Simulation summary

The band of the antisymmetric deformation of CH3 bonded to C (the higher in wavenumber of 2 such; 2 modes per cell) at the reacting site after the step ZnEt2 → ZnEt* + Et* on clean Mo(110) (1.1 nm² cell) was studied in PBEsol (remark: such values missed their lab check in r2SCAN+rVV10; the product may have lower forms), where its harmonic wavenumber (intensity-weighted mean) equals 1416 cm-1.